magnesium carbodiimide (MgCN2) (R-3m, No. 166)
functional: Boltzmann equation in r2SCAN
r2SCAN BTE coherent share of κ_lat at 300 K: 1.05 %
r2SCAN Boltzmann-transport lattice thermal conductivity anisotropy (highest/lowest direction) at 300 K: 1.17
smallest eigenvalue of the κL tensor at 300 K (r2SCAN-BTE): 22.89 W/m-K
mean relative phonon linewidth at 300 K (BTE, r2SCAN): 1.11 %
orientationally averaged κ_lat at 300 K from r2SCAN: 24.19 W/m-K

hexagonal neodymium sesquioxide
functional: Boltzmann equation in r2SCAN
r2SCAN BTE coherent share of κ_lat at 300 K: 5.20 %
r2SCAN Boltzmann-transport lattice thermal conductivity anisotropy (highest/lowest direction) at 300 K: 1.05
smallest eigenvalue of the κL tensor at 300 K (r2SCAN-BTE): 5.21 W/m-K
mean phonon Γ/ω (r2SCAN, 300 K): 3.0 %
average lattice thermal conductivity at 300 K from the Boltzmann transport equation with r2SCAN: 5.39 W/m-K

GaAl4Sb5 (Imm2)
functional: Boltzmann equation in r2SCAN+rVV10
r2SCAN BTE coherent share of κ_lat at 300 K: 0.46 %
r2SCAN Boltzmann-transport lattice thermal conductivity anisotropy (highest/lowest direction) at 300 K: 1.28
smallest eigenvalue of the κL tensor at 300 K (r2SCAN-BTE): 32.62 W/m-K
mean relative phonon linewidth at 300 K (BTE, r2SCAN): 0.32 %
average lattice thermal conductivity at 300 K (r2SCAN+rVV10): 37.02 W/m-K

Li3AsO4 (Pmn21)
functional: Boltzmann equation in r2SCAN
r2SCAN BTE coherent share of κ_lat at 300 K: 2.33 %
r2SCAN Boltzmann-transport lattice thermal conductivity anisotropy (highest/lowest direction) at 300 K: 1.56
smallest eigenvalue of the κL tensor at 300 K (r2SCAN-BTE): 12.23 W/m-K
mean relative phonon linewidth at 300 K (BTE, r2SCAN): 1.10 %
orientationally averaged κ_lat at 300 K from r2SCAN: 15.6 W/m-K

1T-zirconium(IV) selenide (P-3m1, No. 164)
functional: Boltzmann equation in r2SCAN+rVV10
r2SCAN BTE coherent share of κ_lat at 300 K: 1.00 %
r2SCAN Boltzmann-transport lattice thermal conductivity anisotropy (highest/lowest direction) at 300 K: 4.95
vdW-corrected r2SCAN phonon thermal conductivity κph in the direction of poorest heat conduction at 300 K: 2.22 W/m-K
mean phonon Γ/ω (r2SCAN+vdW, 300 K): 1.8 %
average lattice thermal conductivity at 300 K from the Boltzmann transport equation with r2SCAN: 8.08 W/m-K

ferroelectric LiNbO3 (R3c)
functional: Boltzmann equation in r2SCAN
r2SCAN BTE coherent share of κ_lat at 300 K: 10.13 %
lattice thermal conductivity anisotropy κ_max/κ_min at 300 K (r2SCAN): 1.34
lattice thermal conductivity along the least conductive direction at 300 K (r2SCAN): 4.12 W/m-K
mean phonon Γ/ω (r2SCAN, 300 K): 3.0 %
average lattice thermal conductivity at 300 K from the Boltzmann transport equation with r2SCAN: 4.59 W/m-K
measured: thermal conductivity 4.6 W/(m K)

BaBi2O6 (P-31m, No. 162)
functional: Boltzmann equation in r2SCAN
r2SCAN BTE coherent share of κ_lat at 300 K: 3.28 %
lattice thermal conductivity anisotropy κ_max/κ_min at 300 K (r2SCAN): 1.9
lattice thermal conductivity along the least conductive direction at 300 K (r2SCAN): 2.60 W/m-K
mean phonon Γ/ω (r2SCAN, 300 K): 1.5 %
average lattice thermal conductivity at 300 K from the Boltzmann transport equation with r2SCAN: 4.17 W/m-K

B2O6SrTi (R-3, No. 148)
functional: Boltzmann equation in r2SCAN
r2SCAN BTE coherent share of κ_lat at 300 K: 6.77 %
lattice thermal conductivity anisotropy κ_max/κ_min at 300 K (r2SCAN): 1.93
lattice thermal conductivity along the least conductive direction at 300 K (r2SCAN): 3.40 W/m-K
mean phonon Γ/ω (r2SCAN, 300 K): 2.3 %
average lattice thermal conductivity at 300 K from the Boltzmann transport equation with r2SCAN: 5.51 W/m-K

K3O4Ta (Fmm2, No. 42)
functional: Boltzmann equation in r2SCAN
r2SCAN BTE coherent share of κ_lat at 300 K: 20.79 %
r2SCAN Boltzmann-transport lattice thermal conductivity anisotropy (highest/lowest direction) at 300 K: 1.77
smallest eigenvalue of the κL tensor at 300 K (r2SCAN-BTE): 0.89 W/m-K
mean relative phonon linewidth at 300 K (BTE, r2SCAN): 7.09 %
orientationally averaged κ_lat at 300 K from r2SCAN: 1.18 W/m-K

PtSe (P42/mmc, No. 131)
functional: Boltzmann equation in r2SCAN
r2SCAN BTE coherent share of κ_lat at 300 K: 0.20 %
r2SCAN Boltzmann-transport lattice thermal conductivity anisotropy (highest/lowest direction) at 300 K: 1.15
smallest eigenvalue of the κL tensor at 300 K (r2SCAN-BTE): 34.49 W/m-K
mean phonon Γ/ω (r2SCAN, 300 K): 0.3 %
orientationally averaged κ_lat at 300 K from r2SCAN: 37.91 W/m-K

LaO6SbSn (P312, No. 149)
functional: Boltzmann equation in r2SCAN
r2SCAN BTE coherent share of κ_lat at 300 K: 2.00 %
r2SCAN Boltzmann-transport lattice thermal conductivity anisotropy (highest/lowest direction) at 300 K: 1.47
smallest eigenvalue of the κL tensor at 300 K (r2SCAN-BTE): 6.41 W/m-K
mean relative phonon linewidth at 300 K (BTE, r2SCAN): 1.00 %
orientationally averaged κ_lat at 300 K from r2SCAN: 8.41 W/m-K

BiSmTe3 (R3m, No. 160)
functional: Boltzmann equation in r2SCAN+D4
r2SCAN BTE coherent share of κ_lat at 300 K: 2.48 %
average lattice thermal conductivity at 300 K from the Boltzmann transport equation with r2SCAN: 1.88 W/m-K
mean phonon Γ/ω (r2SCAN+vdW, 300 K): 1.7 %
vdW-corrected r2SCAN phonon thermal conductivity κph in the direction of poorest heat conduction at 300 K: 0.68 W/m-K
r2SCAN Boltzmann-transport lattice thermal conductivity anisotropy (highest/lowest direction) at 300 K: 3.65